DFT results

Calculations on a boron–iron defect pair ($\mathrm{B_{Ga}}$–$\mathrm{Fe_{Ga}}$) in α-GaN (charge -1, spin 2, about C1 symmetry, nucleus: Fe with 4 N at 2.04 to 2.08 Å, part of the defect and with the most spin) with HSE06 (remark: transition-metal guests' couplings missed their lab check; the orbital term is left out, and may be large) yield an isotropic ⁵⁷Fe hyperfine coupling a of -14.5 MHz and an axial ⁵⁷Fe hyperfine coupling b (A∥ = a + 2b) of -5.43 MHz.